Relaxed structures from a DFT study of B on Si's site at the C core of the 90° Shockley partial in SiC (F-43m)

They can include metastable forms and reference structures, such as a clean host or a free molecule. Learned potentials proposed many of the starting structures, and made any amorphous part.

The defect in the dipole's cell (BC288Si287, net moment 1 μB), relaxed in r2SCAN:
576
Lattice="15.0888 -15.1411 0.0158 16.9147 15.1411 -0.0209 0 0 12.3218" pbc="T T T"
Si 17.458 -12.286 0.012
C 12.057 -10.409 0.012
Si 13.839 -9.774 0.01
C 8.443 -7.879 0.018
C 13.825 -7.88 0.007
Si 15.61 -7.252 0.006
C 15.647 -5.362 0.005
Si 22.693 -4.816 0.014
Si 6.599 -4.694 0.012
Si 17.435 -4.733 0.002
C 22.844 -2.935 0.013
C 27.841 -2.91 0.008
C 6.523 -2.803 0.006
C 17.547 -2.844 0
Si 2.871 -2.196 0.012
Si 14.037 -2.195 0.002
C 2.615 -0.309 0.033
C 14.296 -0.312 0.003
Si 0.811 0.322 0.005
Si 6.05 0.36 0.017
C 16.278 2.213 -0.002
C 27.28 2.167 0.006
Si 18.08 2.843 -0.005
Si 29.051 2.838 -0.005
Si 12.823 2.9 -0.001
C 18.152 4.735 0.001
C 23.549 4.687 0.031
C 12.865 4.767 0.004
Si 25.352 5.334 0.006
Si 14.627 5.38 0.001
Si 19.949 5.355 0.006
C 9.338 7.237 -0.006
C 14.633 7.258 0.004
C 19.965 7.254 0.003
Si 11.102 7.849 0.015
Si 16.397 7.889 -0.001
Si 21.754 7.889 0.008
C 11.079 9.708 0.038
C 16.359 9.776 -0.005
C 21.729 9.79 -0.003
Si 12.821 10.359 0.003
Si 18.124 10.41 -0.007
C 18.026 12.299 -0.015
B 24.423 -2.748 0.087
Si 10.915 0.501 0.138
Si 23.542 2.76 0.069
C 25.223 -0.254 0.767
Si 8.814 0.504 1.166
C 26.641 -0.429 1.342
C 9.41 -2.731 1.449
C 13.055 -12.931 1.549
C 14.74 -10.404 1.549
C 20.03 -10.37 1.53
Si 16.507 -9.771 1.548
C 11.132 -7.882 1.548
C 16.492 -7.883 1.545
C 21.774 -7.886 1.536
Si 12.932 -7.25 1.548
Si 18.263 -7.251 1.543
Si 23.545 -7.299 1.548
C 18.295 -5.369 1.542
C 7.549 -5.295 1.548
C 12.968 -5.349 1.547
Si 20.071 -4.755 1.542
Si 9.367 -4.659 1.509
Si 14.775 -4.727 1.546
C 20.179 -2.871 1.527
C 25.165 -2.918 1.53
C 14.884 -2.834 1.547
Si 21.975 -2.294 1.53
Si 26.906 -2.308 1.505
Si 16.703 -2.203 1.538
Si 11.34 -2.15 1.526
C 22.198 -0.397 1.485
C 16.939 -0.316 1.526
Si 18.765 0.311 1.497
Si 30.181 0.316 1.515
C 3.26 2.228 1.534
C 13.647 2.222 1.54
C 18.961 2.2 1.529
C 8.449 2.318 1.465
Si 20.796 2.803 1.535
Si 4.982 2.902 1.516
Si 10.2 2.946 1.524
Si 15.425 2.852 1.54
C 15.494 4.739 1.542
C 20.847 4.709 1.545
C 26.247 4.673 1.541
C 10.219 4.795 1.537
Si 6.696 5.398 1.506
Si 11.987 5.383 1.543
Si 17.274 5.369 1.541
C 17.288 7.261 1.54
Si 13.744 7.877 1.545
Si 19.069 7.892 1.541
C 13.708 9.754 1.545
C 19.037 9.788 1.536
Si 15.457 10.398 1.534
Si 20.818 10.431 1.536
C 15.363 12.284 1.523
Si 17.104 12.931 1.524
C 16.89 14.823 1.521
Si 14.817 -12.293 1.552
Si 11.134 -9.798 1.553
Si 7.544 -7.228 1.56
C 23.537 -5.454 1.554
Si 25.273 -4.81 1.587
C 3.821 -2.813 1.556
Si 5.608 -2.144 1.569
C 5.335 -0.258 1.614
C 11.758 -0.298 1.589
Si 3.48 0.342 1.565
Si 13.502 0.33 1.559
Si 26.276 2.736 1.555
Si 22.654 5.331 1.57
C 11.985 7.246 1.553
C 22.666 7.255 1.551
C 24.379 2.132 1.662
Si 23.91 0.241 1.936
C 9.093 -0.276 2.893
Si 8.601 -2.103 3.022
C 29.292 -0.33 3.02
Si 21.345 0.258 3.017
Si 27.44 0.277 2.984
Si 7.578 2.946 3.014
C 7.58 4.8 3.041
Si 14.442 12.921 3.045
C 15.715 -12.926 3.091
Si 17.465 -12.287 3.093
C 12.053 -10.417 3.09
C 17.395 -10.402 3.087
Si 13.836 -9.779 3.088
Si 19.15 -9.762 3.08
C 8.442 -7.881 3.098
C 13.825 -7.884 3.086
C 19.131 -7.89 3.082
Si 15.61 -7.254 3.085
Si 20.895 -7.277 3.078
Si 10.237 -7.228 3.085
C 15.649 -5.364 3.083
C 20.903 -5.42 3.082
C 10.258 -5.3 3.071
Si 22.668 -4.851 3.088
Si 12.083 -4.702 3.087
Si 17.435 -4.735 3.081
Si 6.651 -4.636 3.095
C 22.673 -3.026 3.089
C 27.807 -2.885 3.069
C 12.167 -2.803 3.096
C 17.547 -2.847 3.075
C 6.644 -2.669 3.092
Si 2.862 -2.198 3.09
Si 14.028 -2.189 3.09
Si 19.343 -2.227 3.067
C 2.623 -0.307 3.089
C 14.299 -0.306 3.111
C 19.553 -0.338 3.052
Si 0.824 0.323 3.073
Si 10.865 0.348 3.091
Si 16.107 0.325 3.085
C 11.015 2.238 3.059
C 16.286 2.213 3.078
C 21.661 2.151 3.098
C 27.248 2.172 3.071
C 5.822 2.35 3.068
Si 18.088 2.841 3.074
Si 29.037 2.826 3.064
Si 12.789 2.857 3.075
C 12.845 4.739 3.082
C 18.159 4.736 3.079
C 23.546 4.688 3.134
Si 25.353 5.332 3.09
Si 9.342 5.399 3.072
Si 14.617 5.366 3.081
Si 19.956 5.358 3.084
C 14.625 7.248 3.083
C 9.336 7.252 3.08
C 19.975 7.264 3.081
Si 11.097 7.864 3.089
Si 16.393 7.885 3.08
Si 21.77 7.906 3.087
C 11.072 9.73 3.104
C 16.354 9.772 3.075
C 21.76 9.83 3.077
Si 12.813 10.375 3.08
Si 18.119 10.407 3.074
C 18.02 12.296 3.065
Si 24.342 -2.337 3.208
Si 6.013 0.5 3.216
Si 23.531 2.765 3.196
C 23.829 -0.505 3.757
Si 8.106 0.51 4.251
C 22.299 -0.505 4.414
C 8.438 2.32 4.549
C 13.04 -12.936 4.626
Si 14.809 -12.299 4.63
C 14.735 -10.408 4.63
C 20.029 -10.365 4.63
Si 11.151 -9.778 4.632
Si 16.504 -9.774 4.628
C 11.141 -7.87 4.624
C 16.489 -7.887 4.626
C 21.777 -7.882 4.619
Si 18.259 -7.256 4.622
Si 23.545 -7.284 4.635
Si 7.543 -7.23 4.639
Si 12.937 -7.246 4.625
C 18.288 -5.377 4.623
C 23.541 -5.43 4.641
C 7.549 -5.299 4.634
C 12.974 -5.35 4.622
Si 20.061 -4.769 4.621
Si 9.365 -4.662 4.624
Si 14.778 -4.728 4.623
C 20.138 -2.895 4.619
C 3.802 -2.832 4.625
C 14.891 -2.839 4.622
C 9.403 -2.733 4.62
Si 21.909 -2.334 4.611
Si 26.948 -2.263 4.62
Si 16.707 -2.204 4.618
Si 5.572 -2.145 4.629
C 26.735 -0.371 4.552
C 16.945 -0.319 4.62
Si 3.418 0.334 4.648
Si 13.438 0.342 4.647
Si 18.748 0.312 4.603
Si 30.16 0.311 4.577
C 3.253 2.228 4.623
C 13.636 2.224 4.62
C 18.951 2.203 4.617
Si 15.423 2.849 4.617
Si 20.777 2.815 4.624
Si 26.341 2.812 4.643
Si 4.978 2.908 4.62
Si 10.194 2.902 4.597
C 15.491 4.737 4.62
C 20.84 4.718 4.629
C 26.28 4.715 4.625
C 10.214 4.768 4.607
Si 6.698 5.399 4.592
Si 11.979 5.379 4.621
Si 17.273 5.366 4.619
C 11.978 7.25 4.628
C 17.286 7.257 4.619
C 22.663 7.261 4.633
Si 13.74 7.876 4.621
Si 19.067 7.887 4.621
C 13.703 9.752 4.617
C 19.032 9.78 4.614
Si 15.452 10.4 4.611
Si 20.811 10.422 4.615
C 15.351 12.289 4.595
Si 17.098 12.932 4.6
C 16.89 14.825 4.588
Si 25.291 -4.813 4.67
C 25.266 -2.961 4.703
Si 11.298 -2.152 4.651
C 5.162 -0.283 4.683
C 11.577 -0.268 4.694
C 24.559 2.146 4.748
Si 22.647 5.343 4.654
Si 24.991 0.264 4.966
C 7.825 -0.284 5.961
Si 8.319 -2.138 6.093
C 19.638 -0.34 6.106
C 29.359 -0.337 6.129
Si 21.516 0.256 6.058
Si 27.566 0.266 6.09
C 21.692 2.155 6.142
C 5.874 2.255 6.144
Si 7.588 2.933 6.101
C 7.578 4.788 6.127
Si 9.343 5.386 6.146
C 18.019 12.299 6.146
Si 14.459 12.91 6.143
C 15.708 -12.927 6.172
Si 17.458 -12.286 6.173
C 12.054 -10.413 6.173
C 17.394 -10.398 6.169
Si 13.837 -9.777 6.171
Si 19.147 -9.744 6.162
C 8.443 -7.879 6.18
C 13.824 -7.881 6.168
C 19.136 -7.871 6.163
Si 15.609 -7.254 6.167
Si 20.906 -7.257 6.16
Si 10.241 -7.238 6.166
C 15.646 -5.363 6.166
C 20.927 -5.384 6.165
C 10.273 -5.326 6.151
Si 22.699 -4.789 6.18
Si 6.599 -4.694 6.173
Si 12.092 -4.714 6.162
Si 17.434 -4.734 6.163
C 22.754 -2.903 6.183
C 27.831 -2.91 6.164
C 6.523 -2.803 6.167
C 12.198 -2.822 6.161
C 17.542 -2.845 6.161
Si 2.867 -2.196 6.173
Si 14.039 -2.196 6.163
Si 19.341 -2.223 6.153
C 2.614 -0.309 6.195
C 14.297 -0.312 6.163
Si 0.81 0.321 6.168
Si 16.097 0.323 6.152
Si 6.05 0.36 6.178
C 16.279 2.212 6.158
C 27.268 2.16 6.172
C 11.071 2.347 6.152
Si 18.081 2.842 6.156
Si 23.545 2.756 6.234
Si 29.044 2.832 6.158
Si 12.823 2.903 6.158
C 18.153 4.733 6.162
C 23.549 4.683 6.194
C 12.864 4.771 6.162
Si 25.352 5.333 6.169
Si 14.626 5.383 6.161
Si 19.95 5.353 6.167
C 9.337 7.241 6.155
C 14.63 7.262 6.162
C 19.965 7.253 6.164
Si 11.097 7.86 6.174
Si 16.395 7.891 6.159
Si 21.754 7.888 6.17
C 11.071 9.725 6.198
C 16.354 9.778 6.154
C 21.728 9.79 6.158
Si 12.818 10.362 6.161
Si 18.12 10.41 6.153
Si 24.52 -2.32 6.325
Si 10.915 0.501 6.298
C 25.059 -0.498 6.774
Si 8.814 0.504 7.326
C 26.59 -0.492 7.485
C 9.41 -2.732 7.609
C 8.449 2.317 7.626
C 13.051 -12.935 7.711
Si 14.814 -12.295 7.713
C 14.738 -10.406 7.71
C 20.03 -10.369 7.691
Si 11.131 -9.802 7.715
Si 16.506 -9.772 7.708
C 11.13 -7.885 7.709
C 16.491 -7.885 7.706
C 21.774 -7.885 7.697
Si 12.93 -7.252 7.709
Si 18.261 -7.252 7.704
Si 23.544 -7.297 7.708
Si 7.544 -7.229 7.722
C 12.968 -5.351 7.708
C 18.293 -5.37 7.703
C 23.539 -5.449 7.716
C 7.549 -5.296 7.709
Si 20.067 -4.756 7.705
Si 9.367 -4.66 7.67
Si 14.774 -4.728 7.707
C 20.153 -2.871 7.7
C 3.82 -2.813 7.716
C 14.884 -2.835 7.709
Si 21.928 -2.276 7.716
Si 26.955 -2.328 7.722
Si 11.341 -2.15 7.687
Si 16.703 -2.204 7.701
Si 5.607 -2.145 7.729
C 22.18 -0.386 7.66
C 11.758 -0.298 7.749
C 16.94 -0.318 7.688
Si 3.48 0.342 7.725
Si 13.502 0.33 7.719
Si 18.765 0.309 7.662
Si 30.169 0.311 7.677
C 3.26 2.228 7.694
C 13.647 2.223 7.7
C 18.962 2.198 7.691
Si 26.269 2.727 7.72
Si 20.797 2.801 7.699
Si 4.982 2.902 7.677
Si 10.2 2.946 7.684
Si 15.425 2.852 7.7
C 15.493 4.74 7.701
C 20.847 4.708 7.707
C 26.244 4.667 7.704
C 10.219 4.794 7.696
Si 22.654 5.328 7.733
Si 6.696 5.399 7.667
Si 11.986 5.385 7.702
Si 17.273 5.369 7.701
C 11.983 7.249 7.712
C 17.287 7.261 7.7
C 22.666 7.253 7.712
Si 13.742 7.878 7.705
Si 19.068 7.891 7.701
C 13.704 9.755 7.707
C 19.036 9.788 7.696
Si 15.454 10.398 7.696
Si 20.817 10.431 7.696
C 15.354 12.283 7.688
Si 17.098 12.931 7.687
C 16.883 14.822 7.682
Si 25.284 -4.834 7.782
C 5.335 -0.258 7.774
C 24.386 2.106 7.826
C 25.254 -2.991 7.886
Si 23.928 0.229 8.049
C 9.093 -0.277 9.054
Si 27.395 0.259 9.137
C 17.395 -10.403 9.248
Si 13.834 -9.782 9.249
Si 19.149 -9.763 9.241
C 13.824 -7.886 9.247
C 19.13 -7.891 9.242
Si 15.608 -7.256 9.246
Si 20.894 -7.278 9.239
Si 10.236 -7.229 9.246
C 15.647 -5.365 9.245
C 20.902 -5.421 9.244
C 10.257 -5.301 9.232
Si 22.667 -4.853 9.249
Si 12.082 -4.702 9.248
Si 17.434 -4.735 9.243
C 22.673 -3.028 9.245
C 17.543 -2.848 9.243
Si 2.862 -2.198 9.249
Si 19.338 -2.226 9.243
Si 8.601 -2.103 9.182
C 2.623 -0.308 9.248
C 19.551 -0.338 9.221
C 29.272 -0.336 9.177
Si 0.824 0.323 9.231
Si 16.107 0.325 9.247
Si 21.346 0.26 9.19
C 11.015 2.237 9.219
C 16.285 2.213 9.238
C 27.242 2.16 9.234
C 5.822 2.349 9.229
Si 18.087 2.841 9.235
Si 29.032 2.819 9.225
Si 7.578 2.944 9.174
Si 12.789 2.856 9.235
C 12.844 4.737 9.241
C 18.158 4.736 9.239
C 7.579 4.798 9.201
Si 9.342 5.395 9.231
Si 14.616 5.366 9.241
Si 19.956 5.358 9.245
C 9.336 7.246 9.239
C 14.624 7.248 9.243
C 19.975 7.264 9.241
Si 16.392 7.884 9.24
Si 21.77 7.906 9.247
C 16.354 9.772 9.236
C 21.76 9.83 9.237
Si 18.119 10.407 9.234
C 18.02 12.296 9.225
Si 14.444 12.916 9.226
C 15.716 -12.926 9.25
Si 17.465 -12.287 9.254
C 12.05 -10.422 9.252
C 8.442 -7.883 9.259
Si 6.651 -4.636 9.255
C 27.818 -2.901 9.282
C 12.167 -2.804 9.257
C 6.644 -2.669 9.253
Si 14.028 -2.189 9.251
C 14.299 -0.305 9.272
Si 10.865 0.347 9.251
C 21.661 2.151 9.263
C 23.546 4.679 9.295
Si 25.352 5.328 9.251
Si 11.102 7.848 9.26
C 11.082 9.703 9.287
Si 12.817 10.362 9.256
Si 6.013 0.499 9.376
Si 23.535 2.752 9.357
Si 24.346 -2.358 9.466
C 23.85 -0.519 9.926
Si 8.106 0.509 10.411
C 22.31 -0.513 10.578
C 26.735 -0.391 10.73
Si 30.161 0.311 10.73
C 8.438 2.319 10.71
C 16.892 14.824 10.744
C 13.042 -12.937 10.784
Si 14.811 -12.299 10.789
C 14.735 -10.408 10.79
C 20.028 -10.367 10.791
Si 11.149 -9.78 10.792
Si 16.504 -9.774 10.788
C 11.14 -7.871 10.785
C 16.489 -7.887 10.787
C 21.775 -7.888 10.779
Si 18.259 -7.256 10.783
Si 23.544 -7.296 10.793
Si 7.543 -7.23 10.799
Si 12.936 -7.247 10.786
C 12.973 -5.35 10.783
C 18.288 -5.377 10.784
C 23.539 -5.448 10.798
C 7.548 -5.3 10.794
Si 20.061 -4.77 10.782
Si 25.29 -4.836 10.844
Si 9.364 -4.662 10.784
Si 14.777 -4.728 10.785
C 20.154 -2.897 10.789
C 3.804 -2.832 10.784
C 14.89 -2.839 10.785
C 9.403 -2.734 10.78
Si 21.937 -2.348 10.784
Si 26.913 -2.284 10.83
Si 11.297 -2.152 10.812
Si 16.704 -2.204 10.783
Si 5.573 -2.146 10.789
C 5.162 -0.284 10.843
C 16.943 -0.317 10.783
Si 3.418 0.334 10.808
Si 13.438 0.342 10.808
Si 18.747 0.314 10.767
C 3.253 2.227 10.783
C 13.636 2.224 10.78
C 18.949 2.205 10.779
Si 15.422 2.849 10.777
Si 20.776 2.817 10.786
Si 26.338 2.805 10.805
Si 4.978 2.906 10.781
Si 10.194 2.9 10.758
C 15.491 4.737 10.781
C 20.839 4.719 10.79
C 26.278 4.711 10.786
C 10.214 4.765 10.768
Si 22.647 5.342 10.812
Si 6.697 5.394 10.753
Si 11.982 5.37 10.784
Si 17.273 5.366 10.78
C 11.984 7.236 10.795
C 17.286 7.257 10.78
C 22.663 7.261 10.792
Si 13.743 7.869 10.786
Si 19.067 7.887 10.781
C 13.71 9.745 10.787
C 19.033 9.78 10.774
Si 15.457 10.398 10.775
Si 20.812 10.422 10.775
C 15.364 12.287 10.763
Si 17.105 12.932 10.762
C 11.576 -0.268 10.855
C 24.558 2.131 10.918
C 25.208 -2.976 11
Si 25.006 0.231 11.167
C 7.825 -0.285 12.122
Si 21.525 0.254 12.212
Si 27.602 0.278 12.239
C 15.709 -12.926 12.332
C 17.394 -10.399 12.329
Si 19.147 -9.746 12.323
C 19.135 -7.873 12.323
Si 20.904 -7.264 12.32
Si 10.241 -7.238 12.326
C 20.922 -5.392 12.324
C 10.272 -5.326 12.312
Si 12.092 -4.713 12.323
C 12.197 -2.822 12.322
Si 19.349 -2.222 12.314
Si 8.319 -2.138 12.254
C 19.642 -0.338 12.266
C 29.379 -0.336 12.286
Si 16.095 0.325 12.313
C 21.691 2.155 12.303
C 5.873 2.254 12.305
C 11.071 2.346 12.314
Si 7.587 2.931 12.262
C 7.578 4.786 12.288
Si 9.343 5.384 12.307
Si 14.467 12.91 12.302
